DFT results

Ta3NbAsP3 in Cm by HSE03 -> formation energy referenced to the Cm phases of Nb4AsP3 and Ta4AsP3 0.244 meV per atom